Compound; Space group; Case; Method; Remark; ⁷Li isotropic hyperfine coupling constant [MHz]; Anisotropic ⁷Li hyperfine constant b (A∥ = a + 2b) [MHz]; C_Q(⁷Li) [MHz]; Voronoi spin population of the atom [electrons]
InGaZnO4; P2/m; Li on Zn's site next to W on In's site, Ga and Zn ordered in rows, charge 0, spin 1, on the In site with 6 O at a mean 2.19 Å, about C1 symmetry, nucleus: Li with 4 O at 1.96 to 2.05 Å, part of the defect, 3.51 Å from the atom with the most spin; HSE; sensitive to the k-mesh; 0.32; 0.68; -0.07; 0.001